DFT results

At the GW (G0W0@HSE06) level, CuIn3P2S2 in P-4m2 shows a quasi-particle pole strength at the valence band top of 0.74 and a spectral weight of the quasiparticle peak at the CBM of 0.80.

According to r²SCAN, lanthanum platinum copper arsenide (La2Pt4CuAs3) in P-4m2 has an imaginary dielectric function ε2 (interband only) at 3 eV of 13 and an imaginary dielectric function ε2 (interband only) at 5 eV of 8.2.

At the r2SCAN+U shifted to the HSE06 gap level, VS3O9 in Cc shows a direct absorption edge (α = 10 μm⁻¹) of 1.58 eV.

At the r2SCAN+U level, magnesium manganese fluoride (MgMnF5) in P21/c shows a first-neighbor distance r(Mn–F) of 1.81 Å and a first-neighbor distance r(Mg–F) of 1.95 Å.